Computed values

* Hf5N5SO in Cm: SevenNet-l3i5 (machine-learned potential) G_VRH 63.02 GPa, polycrystalline Young's modulus (Hill) 167.5 GPa, maximum phonon frequency at Γ (simulation cell) 661.2 cm-1, ΔH_mix relative to Hf5N5O2 (C2/m) and Hf5N5S2 (C2/m) 29.94 meV atom⁻¹, Poisson's ratio (Voigt–Reuss–Hill average) 0.329, polycrystalline longitudinal sound velocity 4.819 km s⁻¹
* Lu4Ag2LiCuS8 in Cm: PET-OMAD-S (machine-learned potential) G_VRH 23.87 GPa, polycrystalline Young's modulus (Hill) 64.02 GPa, maximum phonon frequency at Γ (simulation cell) 442.9 cm-1, ΔH_mix relative to Lu2AgCuS4 (Pm) and Lu2AgLiS4 (Pm) 3.656 meV atom⁻¹
* tantalum sulfide (TaS2), Ta-site Nb (Nb_{Ta}) in a sheet, dopant: Nb, 14.3%: RPBE WF 5.14 eV
* scheelite-type ZrGeO4(001) slab, d_slab = 10.5 Å: GGA-PBEsol mean nearest-neighbour (NN) spacing 1.835 Å, film thickness (nucleus to nucleus) 9.690 Å, shortest interatomic distance 1.779 Å
* hafnium tantalum niobium nitride (Hf2TaNbN4) in P3m1, Ta-site Sb (Sb_{Ta}), substitution level 1/4: GGA-PBE cell parameter a 3.091 Å, c-axis length 11.06 Å, doped-site bond distance d_avg, averaged over the 6 nearest neighbours 2.408 Å, relative change in mean atomic volume 2.299 %
* potassium chloride (KCl), (110) thin film, approx. thickness 9 Å, Na instead of the outermost K: GGA-PBE VBM depth below vacuum 6.34 eV
* SiSn in Imm2: r2SCAN meta-GGA cell parameter a 4.213 Å, unit-cell parameter b 4.259 Å, c-axis length 18.11 Å
* CdZn3S3Se in Amm2: Stillinger-Weber (force field) mean atomic volume 21.8 Å³/atom
* WMo2S2Se4, neutral W-on-Se antisite (next to 1 Mo and 2 W) in a sheet, 27-atom cell: DFT-LDA net spin magnetisation per cell 2 Bohr magnetons, highest spin magnetic moment among all atomic sites 1.162 Bohr magnetons
* RhTaTe2S2, 2D slab: PET-MAD-S 1.6 (machine-learned potential) E_mix (reference: TaRhTe4 and TaRhS4 sheets of the same type) -47.45 meV atom⁻¹
* intermetallic CuAl7 in C2/m, Al-site Si (Si_{Al}) (site 1 of 4), substitution level 1/21: PBE+D4 (remark: doubtful: the cell isn't fully relaxed) ΔE_sub 0.25 eV
* yttrium aluminum indium nitride (YAl3In2N6) in P3m1, N-site C (C_{N}) (site 1 of 6), substitution level 1/24: GGA-PBE (remark: doubtful: it includes the strain energy of another functional's geometry) ΔE_sub 4.18 eV
* SrLaBi in I4/mmm, (100) surface, 9.8 Å film: r2SCAN meta-GGA WF 2.77 eV
* HgTe in I-4m2, (100) surface, 11.8 Å film: DFT-LDA (remark: doubtful: it includes the strain energy of another functional's geometry) E_surf 0.28 J m-2
* strontium barium niobium oxide (SrBaNb2O6) in P4/mmm: DFT-LDA cell parameter a 5.692 Å, c-axis length 4.013 Å
* hexagonal close-packed Ni(10-10) slab, d_slab = 4.2 Å: GGA-PBEsol total magnetic moment per atom 0.72 μB per atom
* molybdenum selenide (MoSe2), Mo-site Fe (Fe_{Mo}) in a sheet, dopant: Fe, 25%: GGA-PBE thickness between the outermost atoms 3.373 Å, doped-site bond distance d_avg, averaged over the 6 nearest neighbours 2.477 Å, change in the in-plane area per atom 0.460 %
* intermetallic Li6CuAl in P-6m2: vdW-DF-C09 K_0 27 GPa
* TiSiO4 in P2: MACE-MPA-0 (machine-learned potential) G_VRH 20.26 GPa, polycrystalline Young's modulus (Hill) 45.52 GPa, Poisson's ratio (Voigt–Reuss–Hill average) 0.123, polycrystalline longitudinal sound velocity 4.433 km s⁻¹, polycrystalline transverse sound velocity 2.905 km s⁻¹, Debye temperature from elastic constants 375.0 K
* PdPtGeSi(100) slab in Pmn2_1, d_slab = 7.2 Å: DFT-LDA (remark: doubtful: it includes the strain energy of another functional's geometry) E_surf 1.55 J m-2
* Ta2Te3S in P3m1: PET-OMat-S (machine-learned potential) (remark: doubtful: it includes the strain energy of another functional's geometry) formation energy -0.47 eV atom⁻¹
* indium gallium sulfide (InGaS2) in R3m, 2D slab, 2-layer slab: rev-vdW-DF2 energy of cleavage 0.27 J m-2
* Hf2P3I3 in Pm, 2D slab, 3-layer slab: GGA-PBE (remark: doubtful: differences from other cells or methods may come from unequal k-meshes, smearings or other settings) density of states within about 0.2 eV of the Fermi energy 0.211 states/eV per atom
* Fe2Co, (001) film, about 12 Å thick ({110} on the underlying cubic axes), with Mo for the outermost Fe: GGA-PBE theoretical energy gap 0.00 eV
* O3-CoNaO2(11-20) slab in R-3m, d_slab = 8.7 Å: DFT-LDA WF 3.66 eV
* rutile MgF2 in P42/mnm, O substituting for F, under -2.4% of biaxial strain in the (001) plane, 12.5% O: GGA-PBEsol cell parameter a 4.514 Å, c-axis length 3.128 Å, doped-site bond distance d_avg, averaged over the 3 nearest neighbours 2.009 Å, relative change in mean atomic volume 0.690 %
* hafnium zirconium tin sulfide (HfZrSn2S8) in Pm, 2D slab, 2-layer slab: optB88-vdW hole effective mass (harmonic mean over directions) 0.483 m_e
* rock-salt HfN in Fm-3m, (001) surface, 13.5 Å film: GGA-PBE WF 1.93 eV [lab value: HfN (Fm-3m): work function = 3.7 eV]
* LuLa in P-6m2: r2SCAN meta-GGA mean atomic volume 33.6 Å³/atom
* barium titanium oxide (BaTiO3) in Pm, neutral antisite Ti on the Ba sublattice (Ti_{Ba}), 30-atom supercell: RPBE (remark: doubtful: the moment doesn't fit the electron count, so bands are partly filled on this k-mesh) net spin magnetisation per cell 1.338 Bohr magnetons, highest spin magnetic moment among all atomic sites 0.885 Bohr magnetons
* Al3GaPSb3 in Pm: PET-OMAD-S (machine-learned potential) K_0 56 GPa
* zinc-blende CdTe in F-43m, (110) surface, 11.4 Å film: r2SCAN meta-GGA (remark: doubtful: it includes the strain energy of another functional's geometry) E_surf 0.27 J m-2